DFT results

* BaRb2O2 (P-3m1, no. 164): r2SCAN meta-GGA ΔH_f -1.7 eV per atom